Task: estimate the r2SCAN+SOC result for CaYPt2 (Amm2).
Answer: density of states within about 0.2 eV of the Fermi level 0.454 states/eV per atom and mean Fermi velocity 4.956 10⁵ m/s

Task: estimate the r2SCAN+rVV10 result for a (100)-oriented surface of alpha-VSr$_2$O$_4$ (9.4 Å slab).
Answer: density of states within about 0.2 eV of the Fermi level 0.148 states/eV per atom, spin polarisation near the Fermi level 94.86 % and largest spin moment on one atom 1.107 μB

Task: estimate the OFR2 result for SrPd2GaSi (P4/nmm).
Answer: density of states within about 0.2 eV of the Fermi level 0.590 states/eV per atom

Task: estimate the r2SCAN+SOC result for AuPtScMg (F$\bar{4}$3m, No. 216).
Answer: density of states within about 0.2 eV of the Fermi level 0.445 states/eV per atom and mean Fermi velocity 7.780 10⁵ m/s

Q: What does r2SCAN meta-GGA give for the (001) surface of VNiGe (P21/m) (6.7 Å film)?
A: The density of states within about 0.2 eV of the Fermi level is 0.629 states/eV per atom.

Task: estimate the DFT (PBEsol) result for a (110)-oriented surface of Sn$_2$Ag$_3$Au$_4$ (C2/m, No. 12) (7.7 Å slab).
Answer: density of states within about 0.2 eV of the Fermi level 0.353 states/eV per atom

Q: What does HSE06+D3(BJ) give for a 2D sheet of MoTaSe$_4$ (Pm, No. 6) (3L)?
A: The density of states within about 0.2 eV of the Fermi level is 0.352 states/eV per atom.

Q: What does rVV10 give for RuTaHf$_2$ (P4/mmm, No. 123)?
A: The density of states within about 0.2 eV of the Fermi level is 0.883 states/eV per atom and the mean Fermi velocity is 4.395 10⁵ m/s.

Q: What does vdW-DF3-opt2 give for AlAgY (P$\bar{6}$2m, No. 189)?
A: The density of states within about 0.2 eV of the Fermi level is 0.633 states/eV per atom.

Task: estimate the vdW-DF-C09 result for Pt$_2$IrNb$_3$ (P4/mmm, No. 123).
Answer: density of states within about 0.2 eV of the Fermi level 0.673 states/eV per atom

Q: What does HSE06 hybrid DFT give for a (110)-oriented surface of Zn$_2$ZrSc (P4/mmm, No. 123) (9.2 Å slab)?
A: The density of states within about 0.2 eV of the Fermi level is 0.563 states/eV per atom.

Task: estimate the WC result for a (110)-oriented surface of Y$_2$Mg (P4/mmm, No. 123) (10.3 Å slab).
Answer: density of states within about 0.2 eV of the Fermi level 1.452 states/eV per atom

Q: What does HSE06 hybrid DFT give for a (110)-oriented surface of ZrHf$_2$N (Pnna, No. 52) (9.4 Å slab)?
A: The density of states within about 0.2 eV of the Fermi level is 0.554 states/eV per atom.

Q: What does r2SCAN+D3(BJ)-ATM+SOC give for a 2D sheet of Nb$_3$S$_4$ (P$\bar{3}$m1, No. 164) (2L)?
A: The density of states within about 0.2 eV of the Fermi level is 0.275 states/eV per atom.

Q: What does mBEEF give for TaPd (P4/mmm)?
A: The density of states within about 0.2 eV of the Fermi level is 0.736 states/eV per atom and the mean Fermi velocity is 5.420 10⁵ m/s.

Task: estimate the DFT (PBEsol) result for a (101)-oriented surface of Al$_3$FeMn$_2$ (P4/mmm, No. 123) (5.4 Å slab).
Answer: density of states within about 0.2 eV of the Fermi level 0.738 states/eV per atom, spin polarisation near the Fermi level -39.82 % and largest spin moment on one atom 3.396 μB